First-principles data

compound & space group & system & theory & remark & result \\
\hline
rutile TiO$_2$ supercell (8 formula units) containing 1 oxygen vacancy and 2 Al substituting for Ti & - & lowest arrangement found, (110) film at -1% biaxial strain, space group Cm, the ideal rutile cell's axes a ≤ b, single domain at 0 K and fixed strain & LDA & the same calculation in r2SCAN+rVV10 missed its lab check; undoped rutile TiO2 comes out much too soft & large-signal ε$_r$ (E ⊥ film plane, ±1 MV/cm) 29.7; out-of-plane ΔP at 1 MV/cm (stiffer polarity) 2.39 μC/cm2; out-of-plane energy storage density at 1 MV/cm (stiffer polarity) 1.17 J/cm³ \\
bare Co(0001) & - & reaction Ru(tmm)(CO)3 → Ru(tmm)(CO)2* + CO* (Ru(tmm)(CO)3 = tricarbonyl(trimethylenemethane)ruthenium) at a full inhibitor layer of butanethiol (bound by BuSH → C4H9S* + ½ H2; 6.1 per nm²), 1.47 nm² cell, gas at 10 Pa & transition-state theory on rev-vdW-DF2//r2SCAN+rVV10 & not checked against measurements; from a constrained structure, not a true saddle; other bonds change too; the final products' energy is unknown; the inhibitors move aside, over an unknown barrier; the top may be a constrained point on the way into the layer; with estimated vibrations & log₁₀ of the net reaction rate per surface site (s⁻¹) at 150 °C, side reactions ignored -80.3; log₁₀ of the net reaction rate per surface site (s⁻¹) at 250 °C, side reactions ignored -65.2; log₁₀ of the net reaction rate per surface site (s⁻¹) at 350 °C, side reactions ignored -54.9 \\
diffusion of the pair of substitutional Ge and a vacancy on Si sites along the Σ5 (310)[001] symmetric tilt grain boundary in diamond-cubic Si & - & charge 0 & GGA-PBEsol & not checked against measurements; not relaxed in its magnetic state & barrier height for diffusive migration along [001] 2.15 eV; lowest-direction migration energy relative to bulk 1.62 eV; migration barrier in the easiest direction minus the bulk's, plus the segregation energy 0.24 eV \\
gaseous RhOCl⁺ & - & doublet, cation of: chlorooxorhodium & ωB97X-D3(BJ) & a ground state's spin is unsure & mode 1 harmonic frequency (3 modes sorted low to high) 128 cm-1; mode 2 harmonic frequency (3 modes sorted low to high) 465 cm-1; mode 3 harmonic frequency (3 modes sorted low to high) 979 cm-1 \\
cubic Rh$_7$Mg$_4$As$_6$ & Im$\bar{3}$m & r2SCAN structure & r2SCAN + spin-orbit coupling + Boltzmann transport with a constant relaxation time & the same calculation in r2SCAN missed its lab check on Hall coefficients for a constant mean free path & initial slope dρ_H/dB of the ordinary Hall resistivity at 295 K (negative if electron-like) 5.62 ×10⁻¹⁰ m³/C \\
Ti2AlN & P63/mmc & slip by 1/3[2-1-10] on (01-10), between atomic planes 0.86 Å apart & RPBE on r2SCAN geometries & not checked against measurements & unstable SFE with out-of-plane relaxation only 2753 mJ/m² \\
an extra Sn atom in amorphous SiOₓ with x = 1.5 & - & charge 0, mean over cells & r2SCAN+rVV10 on r2SCAN geometries & not checked against measurements; the glass is a bond-switching model; an electronic state is unsure & E$_m$ (10 Å, from lowest-energy site) 1.58 eV \\
hydroxylated monoclinic ZrO$_2$ ($\bar{1}$11) surface with a bridging OH density of 4.5 nm⁻² & - & reaction [C4H9S]* + Ru(EtCp)2 → EtCp* + [C4H9S]Ru(EtCp)* (Ru(EtCp)2 = bis(ethylcyclopentadienyl)ruthenium) at a full inhibitor layer of butanethiol (bound by BuSH + OH* → C4H9S* + H2O; 3.0 per nm²), less one molecule per cell,, 1.33 nm² cell, gas at 10 Pa & transition-state theory on optB88-vdW//r2SCAN+rVV10 & not checked against measurements; from a constrained structure, not a true saddle; the product can fall back, so it assumes a further step that takes 1 s; the separated products may be too high; with estimated vibrations & log₁₀ of the net reaction rate per surface site (s⁻¹) at 150 °C, side reactions ignored -20.2; log₁₀ of the net reaction rate per surface site (s⁻¹) at 250 °C, side reactions ignored -18.6; log₁₀ of the net reaction rate per surface site (s⁻¹) at 350 °C, side reactions ignored -18.0 \\
O vacancy with Mg in place of Hf beside it near the interface of amorphous HfO2 on amorphous InGaZnO4 & - & 0.0 Å into the amorphous HfO2 from interface 1 & TASK & one site in one model; one charge is only metastable; includes a wider rearrangement of the stack; the same calculation in HSE06 missed its lab check & trap energy E$_T$ − E$_V$ for the 0/-1 transition, with respect to the a-InGaZnO$_4$ valence band 4.36 eV; trap energy E$_T$ − E$_V$ for the 0/-2 transition, with respect to the a-InGaZnO$_4$ valence band 3.48 eV; trap energy E$_T$ − E$_V$ for the -1/-2 transition, with respect to the a-InGaZnO$_4$ valence band 2.60 eV \\
SiH$_3$I(ads) → SiH$_3$(ads) + I(ads) on NiSi(111) with mixed Ni/Si termination & - & - & optB88-vdW//rev-vdW-DF2 & the same calculation in rev-vdW-DF2 missed its lab check; the saddle is mainly another motion than the bond's breaking & activation energy from the adsorbed reactant 0.26 eV; TS energy vs. gas-phase reactant -0.32 eV \\
dried amorphous SiO2, with strained, exposed Si and 1.4 free OH per nm² & - & reaction O-H* + Hf(NEtMe)4 → O-Hf(NEtMe)3* + HNEtMe (Hf(NEtMe)4 = tetrakis(ethylmethylamido)hafnium), 1.45 nm² cell & r2SCAN+rVV10 & one patch of a glass that a learned potential made; the path is probably at a poor site; the slab has a lower form & final-state (FS) bond length of the new Hf–O bond 1.98 Å \\
bare RuAl(110) & - & N atom (bonded to H, C and N) of intact adsorbed benzotriazole, coverage 1.00 per nm² & r2SCAN+rVV10 & - & N–H bond length 1.01 Å; N–C bond length 1.35 Å; N-N bond distance 1.40 Å; vertical offset Δz from the highest non-H atom of the pre-adsorption surface 2.6 Å \\
rhombohedral CaSi$_2$ & R$\bar{3}$m & 0.2 at.% excess Ca & r2SCAN + dilute-defect thermodynamics & this method missed its lab check on diffusion in compounds; a lower path may exist; may not be converged with the cell's size & effective activation energy for diffusion along c via the Ca antisite-vacancy pair at 300 °C (formation + migration) 4.41 eV \\
Si$_{52}$N$_{56}$H$_{16}$ supercell representing Si-rich amorphous SiN:H with 13 at% H & - & reaction Si-Si + HF → Si-F + H-Si of one molecule with one Si-Si bond, mean over 3 typical bonds & r2SCAN on r2SCAN+rVV10 geometries & barely checked against measurements; the glass is a bond-switching model; probably about 0.2 eV too low, to judge by coupled cluster on molecules; many such bonds gave no path & relative TS energy ΔE$_{TS}$ (w.r.t. the gas-phase reactant and guest-free glass) 1.65 eV; transition-state energy above the molecule's lowest state beside the bond 1.78 eV \\
added Mg atom in a-Al$_2$O$_3$ & - & charge +2, mean over cells & r²SCAN & a learned potential made the glass & Bader charge of Mg in the initial-state minimum before the hop 1.76 e; total magnetic moment in the initial state of migration 0 Bohr magnetons; distance between Mg and the closest neighboring atom in the initial configuration for migration 1.98 Å; elastic strain energy of the glass network at the start of migration 2.90 eV \\
scandium–nickel neutral-atom pair in isolation & - & lowest electronic state found, relative to the separate atoms & scalar-relativistic MP2 & not checked against measurements & E$_{int}$ at R = 0.6 Å 547.1 eV; E$_{int}$ at R = 0.7 Å 294.6 eV; E$_{int}$ at R = 0.8 Å 168.0 eV; E$_{int}$ at R = 0.9 Å 99.12 eV; E$_{int}$ at R = 1 Å 58.17 eV; E$_{int}$ at R = 1.1 Å 32.39 eV \\